{"formula": "near-interfacial O_i defect in an a-SiO₂/a-InGaZnO₄ stack", "case": "amorphous SiO₂ layer, 1.8 Å away from interface 1, bonded to 2 silicon atom(s) when the charge is +2 and 2 when it is -2", "xc": "TASK", "remark": "one site in one model; shallow levels aren't counted; includes a wider rearrangement of the stack; the defect moves or rebonds away from this site; its depth differs with its charge", "equilibrium charge state for E_F = E_VBM of a-InGaZnO₄ [e]": 2, "q(E_F = E_CBM), a-InGaZnO₄ [e]": -2}